As2 Ga3 In1 Sb2 (P3m1), +3.6% uniaxial strain along [1-100] by r²SCAN => cell volume per atom 27.8 Å3/atom
cotunnite (PbCl2) (Pnma) by GGA-PBEsol (remark: without LO-TO splitting) => highest Γ-point phonon frequency 219 1/cm
Pb1 Te4 Zn3 (I4̄2m) by GGA-PBEsol (remark: doubtful) => static ε_r 13.6
Ag3AsS4 (Pmn21), at 0.5 GPa by GGA-PBEsol (remark: doubtful: the gap is so narrow that the bands may be inverted) => effective mass of electrons 0.08 m_e